According to r²SCAN+SOC, Ga₂MoTi₃ (P4/mmm, #123) has a V/N of 15.7 A^3/atom.

At the LDA level, the (100) surface of TiV2Mn (Immm) (8.8 Å film) shows a net magnetization of 0.32 μB/atom.